Calculated properties

DFT-PBEsol predicts that In$_6$GaAlP$_8$ (#160) has a transverse wave speed c$_T$ in a polycrystalline solid of 2.803 km s⁻¹ and a Debye temperature from elastic constants of 322.3 K. DFT-PBEsol predicts that BaCdMgTe$_3$ (#63) has a transverse wave speed c$_T$ in a polycrystalline solid of 1.551 km s⁻¹ and a Debye temperature from elastic constants of 164.2 K. DFT-PBEsol predicts that K2CaCdBiSb (I212121) has a transverse wave speed c$_T$ in a polycrystalline solid of 1.652 km s⁻¹ and a Debye temperature from elastic constants of 168.0 K. DFT-PBEsol predicts that V$_{10}$NiPt (#2) has a transverse wave speed c$_T$ in a polycrystalline solid of 3.037 km s⁻¹ and a Debye temperature from elastic constants of 433.7 K. DFT-PBEsol predicts that ordered Sc$_{0.5}$In$_{0.5}$N (#38) has a transverse wave speed c$_T$ in a polycrystalline solid of 4.273 km s⁻¹ and a Debye temperature from elastic constants of 618.5 K. AM05 predicts that ordered AlP$_{0.25}$As$_{0.75}$ (#25) has a transverse wave speed c$_T$ in a polycrystalline solid of 3.502 km s⁻¹ and a Debye temperature from elastic constants of 411.7 K. DFT-PBEsol gives Li$_2$BaSnTe$_2$Se$_2$ (#42) a transverse wave speed c$_T$ in a polycrystalline solid of 1.687 km s⁻¹ and a Debye temperature from elastic constants of 182.3 K. DFT (LDA) gives CsRbIn$_2$O$_2$ (#8) a transverse wave speed c$_T$ in a polycrystalline solid of 1.698 km s⁻¹ and a Debye temperature from elastic constants of 193.1 K. DFT-PBEsol predicts that Co$_4$Zn (#87) has a transverse wave speed c$_T$ in a polycrystalline solid of 3.061 km s⁻¹ and a Debye temperature from elastic constants of 461.3 K. PET-OMat-S (machine-learned potential) gives Ni$_2$PtAg$_3$Bi$_6$ (#148) a transverse wave speed c$_T$ in a polycrystalline solid of 1.410 km s⁻¹ and a Debye temperature from elastic constants of 163.8 K. DFT (r2SCAN) gives Ti3Mn2Fe (P4/mmm) (remark: doubtful) a transverse wave speed c$_T$ in a polycrystalline solid of 3.281 km s⁻¹ and a Debye temperature from elastic constants of 448.6 K. DFT-PBEsol gives Pd2P4SO11 (P2) a transverse wave speed c$_T$ in a polycrystalline solid of 2.316 km s⁻¹ and a Debye temperature from elastic constants of 313.4 K. PET-OMAD-S (machine-learned potential) gives K$_3$LaY$_2$Te$_6$ (#12) a transverse wave speed c$_T$ in a polycrystalline solid of 1.790 km s⁻¹ and a Debye temperature from elastic constants of 180.6 K. DFT (r2SCAN) predicts that Ba$_2$Se$_2$S (#2) has a transverse wave speed c$_T$ in a polycrystalline solid of 1.811 km s⁻¹ and a Debye temperature from elastic constants of 188.1 K. MACE-MPA-0 (machine-learned potential) gives SrLaPd$_6$Au$_4$ (#71) a transverse wave speed c$_T$ in a polycrystalline solid of 1.933 km s⁻¹ and a Debye temperature from elastic constants of 237.0 K. DFT-PBEsol gives GeSi$_{11}$ (#115) a transverse wave speed c$_T$ in a polycrystalline solid of 4.836 km s⁻¹ and a Debye temperature from elastic constants of 584.9 K. DFT-PBEsol predicts that Ti$_3$Pt$_3$GeSi$_2$ (#44) has a transverse wave speed c$_T$ in a polycrystalline solid of 2.739 km s⁻¹ and a Debye temperature from elastic constants of 356.4 K. DFT-PBEsol gives Ag$_2$Zn$_2$In$_2$Se$_3$S$_3$ (#1) (remark: doubtful: it relaxed to a cell whose proportions differ from the given one's by over 8%) a transverse wave speed c$_T$ in a polycrystalline solid of 1.912 km s⁻¹ and a Debye temperature from elastic constants of 222.8 K. EAM (force field) predicts that Ni$_5$Pt$_3$Al$_2$ (#6) has a transverse wave speed c$_T$ in a polycrystalline solid of 1.883 km s⁻¹ and a Debye temperature from elastic constants of 270.4 K. DFT (r2SCAN) gives CSi$_5$ (#44) a transverse wave speed c$_T$ in a polycrystalline solid of 5.851 km s⁻¹ and a Debye temperature from elastic constants of 758.5 K. DFT-PBEsol predicts that KAgZnSeS (P-1) (remark: doubtful: it relaxed to a cell whose proportions differ from the given one's by over 8%) has a transverse wave speed c$_T$ in a polycrystalline solid of 1.387 km s⁻¹ and a Debye temperature from elastic constants of 159.0 K. PET-OMat-S (machine-learned potential) predicts that Na4SeS3 (P3m1) has a transverse wave speed c$_T$ in a polycrystalline solid of 2.345 km s⁻¹ and a Debye temperature from elastic constants of 271.5 K. SevenNet-l3i5 (machine-learned potential) gives Al3InAsBi3 (Pmm2) a transverse wave speed c$_T$ in a polycrystalline solid of 1.462 km s⁻¹ and a Debye temperature from elastic constants of 153.1 K. DFT-PBEsol predicts that Zr$_4$WCr (#123) has a transverse wave speed c$_T$ in a polycrystalline solid of 1.771 km s⁻¹ and a Debye temperature from elastic constants of 223.8 K.